G0W0+BSE run on silicon tetrabromide (I-42m, No. 121), at 1 GPa finished: lowest direct exciton binding energy = 1.641 eV, photon energy of the first optically allowed exciton resonance = 5.871 eV, n_BSE(589 nm) = 1.854
HSE06+BSE run on LuGe2TaO8 (I-4, No. 82) (remark: doubtful) finished: lowest direct exciton binding energy = 0.738 eV, photon energy of the first optically allowed exciton resonance = 4.416 eV, n_BSE(589 nm) = 2.193
HSE06+BSE run on lead tetrachloride (I-42m, No. 121) finished: lowest direct exciton binding energy = 2.048 eV, photon energy of the first optically allowed exciton resonance = 1.741 eV
HSE06+BSE run on GaVO4 (I-4) finished: lowest direct exciton binding energy = 2.633 eV, photon energy of the first optically allowed exciton resonance = 3.117 eV, n_BSE(589 nm) = 1.802
HSE06+BSE run on CIN (R3m), at 2 GPa finished: lowest direct exciton binding energy = 1.326 eV, photon energy of the first optically allowed exciton resonance = 4.253 eV, n_BSE(589 nm) = 2.135
G0W0+BSE run on Al3ScN4 (P3m1, No. 156) finished: lowest direct exciton binding energy = 0.449 eV, photon energy of the first optically allowed exciton resonance = 3.983 eV, n_BSE(589 nm) = 2.261
HSE06+BSE run on PNO (Cc), +3% biaxial strain in the (001) plane, other dimensions held finished: lowest direct exciton binding energy = 1.487 eV, photon energy of the first optically allowed exciton resonance = 5.812 eV, n_BSE(589 nm) = 1.836
HSE06+BSE run on 2H-CuYO2 finished: lowest direct exciton binding energy = 0.846 eV, n_BSE(589 nm) = 2.348
HSE06+BSE run on thiophosphoryl fluoride (Pmn21, No. 31), at 1 GPa finished: lowest direct exciton binding energy = 2.294 eV, photon energy of the first optically allowed exciton resonance = 4.022 eV, n_BSE(589 nm) = 1.637
HSE06+BSE run on GaKCs2F6 (Fm-3m, No. 225) finished: lowest direct exciton binding energy = 1.810 eV, photon energy of the first optically allowed exciton resonance = 7.173 eV, n_BSE(589 nm) = 1.552
HSE06+BSE run on ZnMg3O4 (R-3m, No. 166), +1.6% uniaxial strain along [1-100] finished: lowest direct exciton binding energy = 0.566 eV, n_BSE(589 nm) = 1.905
HSE06+BSE run on Rb2K2CsF5 (C2/m, No. 12), -3% uniaxial strain along [001] finished: lowest direct exciton binding energy = 1.286 eV, photon energy of the first optically allowed exciton resonance = 6.507 eV, n_BSE(589 nm) = 1.500